Calculated properties

## Ti2Mo(001) slab (I4/mmm), 9.4 Å slab
DFT-HSE06 results
calculated band gap: 0.00 eV

## Ti3Cu2(110) slab (I4/mmm), 8.7 Å slab
EAM (force field) results
surface energy: 1.47 J/m²

## LiZrNiIn (F-43m), neutral missing zirconium atom (v_Zr), 32 atoms/cell
DFT-HSE06 results
calculated widest gap near the Fermi level: 0.296 eV
calculated gap between filled and empty levels: 0.000 eV

## BaBePH (P3m1)
DFT-HSE06 results
lattice constant a: 4.003 Å
lattice constant c: 4.940 Å
density: 4.320 g/cm³
mean distance to the nearest neighbour: 1.920 Å
mean distance from P to its 3 nearest neighbours: 2.341 Å